PBE predicts that TiSiC₂ in R3m (-0.75% biaxial strain parallel to (0001)) has an energy relative to the unstrained cell of 1.709 meV/atom and a mean in-plane stress, positive in tension of -3.026 GPa.
PBEsol predicts that MgZnTe2 in P-4m2 (remark: without LO-TO splitting) has a highest zone-center phonon of 274 cm⁻¹.
HSE06@PBE predicts that GaAlN2 in P4/mmm (-2% uniaxial strain along [001]) has a calculated smallest direct gap of 3.308 eV.
HSE06@PBE predicts that Ca₂AsI in R3̄m has a calculated smallest direct gap of 2.639 eV.